GGA-PBEsol gives the (100) surface of YMnFeGe2 [I-4m2] (7.8 Å film) a work function φ of 4.17 eV.
HSE03 gives the HfNiGe (110) surface [F-43m] (10.2 Å thick film) (remark: doubtful) a work function φ of 4.14 eV.
HSE06 predicts that the Zr2TaSi2 (100) surface [P4/mbm] (10.2 Å thick film) has a work function φ of 3.68 eV.
GGA-PBEsol predicts that a sheet of ordered Hf0.8Zr0.2S0.2Te1.8 has a work function φ of 4.86 eV.
SG4 predicts that the MgLaCu2Ga2 (11-20) surface [P-3m1] (8.5 Å thick film) has a work function φ of 3.70 eV.
r²SCAN predicts that the TiAu4 (100) surface [I4/m] (9.7 Å thick film) has a work function φ of 5.04 eV.
GGA-PBEsol gives the (0001) surface of Rh2Pd3 [R-3m] (11.1 Å film) a work function φ of 5.42 eV.
LDA gives the Ta2NbGe2 (100) surface [P4/mbm] (10.2 Å thick film) a work function φ of 4.70 eV.
GGA-PBEsol predicts that a (11-20) film of Y3C2 (~7 Å thick, outermost Y replaced by Lu) has a work function φ of 2.78 eV.
r²SCAN predicts that the Pt3Au2Cu4 (100) surface [C2/m] (12.0 Å thick film) has a work function φ of 4.83 eV.
r²SCAN gives the Cl_Te defect (next to 2 Mn and 1 Ti) in a sheet of Ti2MnTe6 (on 1 of 18 sublattice sites) a work function φ of 5.09 eV.
GGA-PBEsol predicts that the VWGeSi3 (110) surface [P4mm] (6.8 Å thick film) has a work function φ of 4.34 eV.
LDA gives the Nb2W (001) surface [I4/mmm] (19.4 Å thick film) a work function φ of 4.10 eV.
optB88-vdW gives the HfTiSi (010) surface [Pnma] (5.5 Å thick film) a work function φ of 3.82 eV.
r²SCAN gives the (100) surface of Ta8Sn [I4/mmm] (19.6 Å film) a work function φ of 4.05 eV.
GGA-PBEsol predicts that the Ti2NbSn (110) surface [Cmcm] (10.4 Å thick film) has a work function φ of 4.20 eV.